First-principles data

Within r2SCAN-D4//ωB97X-D3(BJ), the gas-phase protolysis Al(CH3)2Cl + N2H4 → Al(NH2NH)(CH3)Cl + CH4 (remark: the same calculation in ωB97M-V missed its lab check on activation energies) is found to have an activation enthalpy at 298 K relative to the separated reactants on the singlet surface of -6.4 kJ mol⁻¹.
Within ωB97M(2)//ωB97M-V, the gas-phase reaction Zr(NHMe)4 → ZrH(NHMe)3 + HN=CH2 (remark: not checked against measurements; the saddle lies below the separated products) is found to have a H_TS − H_reactants at 298 K, single step of 167.3 kJ mol⁻¹.